Computed values

With r²SCAN molecular dynamics, we obtain for the recoil ejection of NH from the surface of (0001) surface of β-Si3N4 bearing 6.0 F and 6.0 NH per nm² (kick 25° from the outward normal at a random open azimuth to the group NH as a whole, which has 2 N-Si bonds to the surface and whose N lies 1.32 Å below the highest atom, 1.50 nm² cell at 0 K, one trajectory after a recoil of 11.47 eV) a max. displacement in the slab as the NH group gets clear of 0.48 Å.
With binary-encounter-Bethe (BEB) theory on G0W0 levels//ωB97X-D3(BJ), we obtain for gaseous PMe2(NHtBu) (name: (tert-butylamino)dimethylphosphine) (remark: this method missed its lab check) a maximum total electron ionization cross section σ_max of 24.9 Å².
With rev-vdW-DF2, we obtain for the SiH3N(CH3)2* → N(CH3)2* + SiH3* step on a mixed Co/Si-terminated CoSi(100) slab carrying 1.9 co-adsorbed Cp per nm² (1.56 nm² cell) (remark: this method missed its lab check on clean surfaces' barriers; the clean surface's cell may differ in width) a TS energy shift, covered minus clean surface, gas-referenced of 0.27 eV.
With harmonic transition-state theory on r²SCAN+rVV10//rev-vdW-DF2, we obtain for the reaction Ru(CH2CHCH2)2(cod)* → Ru(CH2CHCH2)(cod)* + CH2CHCH2* on Ru(0001) precovered with 10.1 H per nm² (1.59 nm² cell, cod: 1,5-cyclooctadiene) (remark: the same calculation in rev-vdW-DF2 missed its lab check on clean surfaces' barriers; the search may have missed a lower arrangement of the layer; may be too fast, as any rise to the separated fragments isn't counted) a log10 of the forward rate constant in s⁻¹ at 200 °C of 6.6, a log10 of the forward rate constant in s⁻¹ at 300 °C of 7.7 and a log10 of the forward rate constant in s⁻¹ at 400 °C of 8.5.
With r²SCAN+rVV10, we obtain for the band of the torsion of OH bonded to Si (mixed with the rock of CH3 bonded to N; the higher in wavenumber of 2 such; one mode per cell) at the reacting site after the step Al-O-H* + Hf(NMe2)4 → Al-O-Hf(NMe2)3* + HNMe2 (earlier: AlMe3 monomer binds at O-H and loses Me as CH4, then H2O replaces the grafted group's Me with OH, releasing CH4 (twice)) on SiO2(101) (α-cristobalite, 4.9 single silanols/nm²) (1.6 nm² cell) (remark: such values missed their lab check in r2SCAN+rVV10; the product may have lower forms) a harmonic vibrational wavenumber ν̃ of 1195 1/cm.
Calculations on the band of the bend of CH bonded to two C and Ir (mixed with the C-C stretch of CH bonded to two C and Ir; the highest in wavenumber of 5 such; 2 modes per cell) at the reacting site after the step RuCp2 → Ru(C5H5)* + C5H5* on bare iridium (111) substrate (1.0 nm² cell) with DFT (PBEsol) (remark: not checked against measurements; the product may have lower forms) yield an absolute IR intensity A per cell (E-field perpendicular to the surface) of 0.1 km/mol.
With DFT (r2SCAN), we obtain for a Pt atom occupying a Ti lattice site in rutile (TiO2) (net spin 1 μB at charge +1 and 0 μB at charge 0) (remark: depends on the cell's size; such barriers missed their lab check, and real ones can be far lower) a classical electron capture barrier at charge +1 from the configuration coordinate diagram of 0.81 eV.
With transition-state theory on ωB97M-V//PBE0-D3(BJ), we obtain for the gas-phase reaction Zr(OtBu)4 + H2S → Zr(OtBu)3(SH) + tBuOH (remark: not checked against measurements; the saddle lies below the separated products; the barrier from the reactants' complex may be much higher) a log10 of the pseudo-first-order rate coefficient (s⁻¹) at 200 °C under 100 Pa of the co-reactant of -0.8, a log10 of the pseudo-first-order rate coefficient (s⁻¹) at 300 °C under 100 Pa of the co-reactant of -0.6 and a log10 of the pseudo-first-order rate coefficient (s⁻¹) at 400 °C under 100 Pa of the co-reactant of -0.4.
With r²SCAN+rVV10, we obtain for a free-standing (111) film of 6 cation layers cut from polar orthorhombic (Pca21) HfO2 (polar axis c, 1×2 cell, with 2 × (OH⁻ added on the positive face and H⁺ added on the negative face), doped with 2 Al for Hf and 1 O vacancy per 90 Å² cell, dopants in the outermost cation layer at the polarization's negative face) (remark: not checked against measurements; includes a lasting rearrangement of the host; sensitive to the arrangement of H) a vacuum-level step change ΔΔE_vac (doped minus undoped, positive minus negative side of the polarisation) of -0.10 eV.
With r²SCAN molecular dynamics, we obtain for the recoil ejection of MoCl2 from the surface of (110)-oriented molybdenum with 4.8 × 10¹⁴ chlorine atoms/cm² added to its bare surface (kick along the outward normal to the group MoCl2 as a whole with ligands that it shared with its neighbours, which has 10 Mo-Mo and 4 Cl-Mo bonds to the surface and whose Mo lies 1.82 Å below the highest atom, 0.84 nm² cell at 0 K, one trajectory after a recoil of 9.885 eV) a PE gain (t = 16.05 fs) of 1.56 eV, a PE gain (t = 33.48 fs) of 3.65 eV, a PE gain (t = 55.82 fs) of 5.11 eV, a PE gain (t = 77.63 fs) of 6.33 eV, a PE gain (t = 108.65 fs) of 7.26 eV and a PE gain (t = 148.84 fs) of 8.13 eV.
With rev-vdW-DF2//r²SCAN+rVV10, we obtain for the etch step *InCl + Cl2(g) → *InCl-Cl + Cl (on 1 As), where Cl is shared with In (Cl2 splitting its Cl-Cl bond; once the site has reacted with 1 Cl2) on bare InAs(110) surface (1.57 nm² cell) (remark: not checked against measurements; other bonds change too) a reaction energy ΔE for the same dissociation step (most stable product found relative to the isolated reactants, possibly bonded differently than in the equation) of -2.54 eV.
With ωB97M-V/SMD//B3LYP-D4 with no outer waters, we obtain for [Pt(C3H4N2)(H2O)3]²⁺ + C3H4N2 ⇌ [Pt(C3H4N2)2(H2O)2]²⁺ + H2O in water (ligand, in any protonation state: pyrazole) (remark: this method missed its lab check; the method's mean absolute error on like measurements is 9.3 log units) a log10 of the stability constant at 25 °C of 12.5 and a standard free energy of reaction (ΔG°_r, 25 °C) of -71.3 kJ mol⁻¹.